Calculated properties

Crystal  Case  Theory  Remark  Result
SF6(ads) on a-SiO2, Si-CH3 site density 4.1 /nm²  molecular adsorption, coverage 0.69 nm⁻²  r2SCAN+rVV10  not checked against measurements; one small patch, and a learned potential made the glass  adsorption energy (negative if bound) -0.39 eV
CF2 on amorphous Al2O3 with fluorine at 7.2 per nm²  molecular adsorption, coverage 0.90 nm⁻²  RPBE-D3//r2SCAN+rVV10  not checked against measurements; one small patch, and a learned potential made the glass; the surface is metastable, as it has a lower form; at best metastable, as a reacted form is lower in r2SCAN+rVV10  adsorption energy (negative if bound) -0.93 eV
HfI4 adsorbed on Si(100)-(2×1), with one H on each dimer atom  coverage 0.85 per nm², intact  r2SCAN+rVV10  not checked against measurements  adsorption energy (negative if bound) -0.46 eV
HBr adsorbed on a β-Si3N4(0001) surface terminated with 6.0 NH2 nm⁻² and 6.0 NH nm⁻²  molecular adsorption, coverage 0.67 nm⁻²  RPA@PBEsol//r2SCAN+rVV10  not checked against measurements; at best metastable, as a reacted form is lower in r2SCAN+rVV10  adsorption energy (negative if bound) -0.12 eV
Al(dmap)(CH3)2 adsorbed on Cu(111)  dmap: 1-dimethylamino-2-propoxide  RPBE//rev-vdW-DF2  the same calculation in rev-vdW-DF2 missed its lab check  adsorption energy (negative if bound) 0.46 eV; formation energy (against Al(s), CH4(g), H2O(g), NH3(g) and H2(g)) 6.27 eV
O-precovered Ru(0001) (7.9 O per nm²) with adsorbed RuOF  in-plane cell area 1.02 nm²  optB88-vdW//rev-vdW-DF2  the same calculation in rev-vdW-DF2 missed its lab check on clean surfaces  adsorption energy (negative if bound) -3.69 eV; change in adsorption energy from the clean surface (positive if weaker) 1.22 eV
MoO2(acac)2 adsorbed on Mo(110) precovered with 9.1 H per nm²  1.75 nm² cell, acac: acetylacetonate  optB88-vdW//rev-vdW-DF2  the same calculation in rev-vdW-DF2 missed its lab check on clean surfaces  adsorption energy (negative if bound) -5.59 eV
SiCl4(ads) on the mixed Si–Ti termination of C54-TiSi2(131) (unit cell edges a < b < c)  -  rev-vdW-DF2  this method missed its lab check  adsorption energy (negative if bound) -0.80 eV; formation energy (against HCl(g), SiH4(g) and H2(g)) -3.96 eV
tricarbonyl(2,3-dimethylbutadiene)ruthenium adsorbed on amorphous HfO2 with 6.7 OH per nm²  molecular adsorption, coverage 0.84 nm⁻²  rev-vdW-DF2//r2SCAN+rVV10  not checked against measurements; one small patch, and a learned potential made the glass  adsorption energy (negative if bound) -0.86 eV
HCl adsorbed on Rh(111) with a precoverage of 7.9 CO nm⁻²  in-plane cell area 1.01 nm²  r2SCAN+rVV10//rev-vdW-DF2  the same calculation in rev-vdW-DF2 missed its lab check on clean surfaces; the slab's lower magnetic state isn't used  adsorption energy (negative if bound) -0.46 eV; change in adsorption energy from the clean surface (positive if weaker) -0.01 eV